First-principles data

crystal & space group & system & method & E$_{surf}$ [J m-2] \\
\hline
CrVN$_2$ & P6$_3$/mmc & (20$\bar{2}$1) slab & DFT (r2SCAN) & 2.79 \\
La(SeO$_3$)F & P2$_1$/c & (010) slab & DFT (r2SCAN) & 0.45 \\